Calculated properties

1. CCr$_3$Ga [Cmcm]: DFT (PBEsol) (remark: without LO-TO splitting) ω$_{max}$(Γ) 744 1/cm
2. Mo$_4$Si$_3$W [I4/mcm]: DFT (PBEsol) (remark: without LO-TO splitting) ω$_{max}$(Γ) 470 1/cm
3. GaIr$_2$Ti [I4/mmm]: optPBE-vdW DOS within ~0.2 eV of E$_F$ 0.258 states/eV per atom, mean carrier speed at the Fermi energy 7.142 10⁵ m/s
4. Au$_4$Pd$_3$Sc$_2$ [C2/m]: r2SCAN meta-GGA mean nearest-neighbour (NN) distance of scandium for a coordination number of 12 2.880 Å
5. Al$_2$CaMg$_2$N$_4$ [Cm], neutral Al vacancy defect (VAl) (site 2 of 2), 27-atom supercell: DFT (PBEsol) total spin moment per cell 2.993 μ_B, maximum local spin moment 0.495 μ_B
6. Ag$_2$AsBiCu$_4$Se$_8$ [Amm2]: r²SCAN+D3(BJ)-ATM DOS within ~0.4 eV of E$_F$ 0.415 states/eV per atom, mixing energy relative to AgCu$_2$AsSe$_4$ and AgCu$_2$BiSe$_4$ in the I-42m structure 11.81 meV atom⁻¹
7. Au$_2$GaSb [I-42d], (110)-oriented surface, film 6.4 angstroms in thickness: DFT (PBEsol) DOS within ~0.2 eV of E$_F$ 0.364 states/eV per atom
8. AgLa$_2$Si$_3$ [Fmmm], Ba substitutional on La (BaLa) (next to 4 Ag and 8 Si), 1 out of 8: r2SCAN meta-GGA unit-cell parameter a 8.425 Å, unit-cell parameter b 8.995 Å, c 14.61 Å, mean dopant–neighbour distance over the 12 closest atoms 3.374 Å, volumetric strain based on volume per atom 1.883 %
9. C$_4$SiTiW$_2$ [P3m1], Ge substitutional on C (GeC) (next to 4 W), 1 out of 16: r2SCAN meta-GGA energy of substitution 1.93 eV
10. Cd3SSeTe [P63mc, no. 186]: HSE06 hybrid DFT calculated largest E$_g$ near the Fermi energy 0.924 eV, calculated gap between the highest occupied and lowest unoccupied levels 0.924 eV
11. sodium manganese trichloride [R-3], (10-11)-oriented surface, film 16.2 angstroms in thickness: r2SCAN meta-GGA (remark: doubtful: the result may have an error that comes from the set-up or the analysis) maximum local spin moment 4.564 μ_B
12. cuprous oxide [P4$_3$2$_1$2], (101)-oriented surface, film 7.0 angstroms in thickness: HSE06 hybrid DFT (remark: doubtful: the cells may differ in a second way, such as a distortion that only some of them made, so their differences needn't come from the stated change) conduction band minimum below the vacuum level 4.09 eV; vs experimental value: Cu2O (cuprite, Pn-3m): electron affinity 3.1 eV (300 K, approximate value)
13. IrMg$_2$Si$_2$ [P4/mbm], (100)-oriented surface, film 12.4 angstroms in thickness: r2SCAN meta-GGA work function 4.11 eV
14. CuLaNiSi$_2$ [P4/nmm], (100)-oriented surface, film 8.2 angstroms in thickness: HSE06 hybrid DFT work function 3.87 eV
15. HgS$_3$TeZn$_3$ [P3m1], Se substitutional on S (SeS) (next to 3 Hg and 1 Zn), 1 out of 12: r2SCAN meta-GGA energy of substitution 0.18 eV
16. CuFePdPt [I-4m2]: r2SCAN meta-GGA DOS within ~0.4 eV of E$_F$ 0.403 states/eV per atom, spin polarization around the Fermi energy -39.59 %, maximum local spin moment 3.467 μ_B
17. Cu$_{15}$In$_4$ [P4/mmm]: DFT-LDA DOS within ~0.4 eV of E$_F$ 0.303 states/eV per atom
18. Cs3Rb3Bi2, (11-20) film, about 10 Å thick, with Na for the outermost Cs: vdW-DF3-opt2 work function 2.39 eV
19. zirconium silicon sulfide [P4/nmm], Sb substitutional on Si (SbSi), 1 out of 8: WC (remark: doubtful: it includes the strain energy of another functional's geometry) energy of substitution 1.37 eV
20. Hf$_2$Ni$_9$Y [C2/m], neutral Hf on the Ni site (HfNi) (site 3 of 3), vs. pure elements, 36 atoms/cell: r2SCAN meta-GGA defect formation enthalpy ΔH$_f$ 0.96 eV
21. AgAu$_3$Ga$_3$ [Fmm2]: r2SCAN meta-GGA DOS within ~0.4 eV of E$_F$ 0.349 states/eV per atom
22. C$_3$FLa$_2$NaO$_9$ [P-6m2]: DSH calculated largest E$_g$ near the Fermi energy 8.590 eV, calculated gap between the highest occupied and lowest unoccupied levels 8.590 eV
23. AuGaZr$_6$ [Pm-3], neutral He in an interstitial position (He$_{\mathrm{i}}$), 32-atom supercell: r2SCAN meta-GGA DOS within ~0.4 eV of E$_F$ 0.802 states/eV per atom
24. CaY2In9 [P4/mmm], neutral O interstitial, 24-atom cell, from the pure elements: DFT-LDA (remark: doubtful: it includes the strain energy of another functional's geometry) defect formation enthalpy ΔH$_f$ -2.99 eV